First-principles data

- Co2Ag3CuCa4O4S4 [#21]: MACE-MPA-0 (machine-learned potential) (remark: doubtful: the cell and its end members may not have kept one structure) energy of mixing from Ca2Cu2CoO2S2 and Ca2Ag2CoO2S2 in the I4/mmm structure 10.54 meV/atom